Simulation summary

PtAgCu6 (space group P4/mmm) by MACE-MPA-0 (machine-learned potential) → softest optical mode frequency at q = 0 (negative if unstable) 90.81 cm^-1
ZrZnCu2Se4 (space group I-42m, No. 121), +3% shear strain between [001] and [100] by r2SCAN meta-GGA → softest optical mode frequency at q = 0 (negative if unstable) 52.05 cm^-1